When Co6HfZrTiSi6 (space group Fmm2) is calculated with HSE06 hybrid DFT (remark: doubtful: it includes the strain energy of another functional's geometry), the mixing enthalpy with respect to Fmmm Co6HfZr2Si6 and Fmmm Co6HfTi2Si6 is 2.147 meV/atom.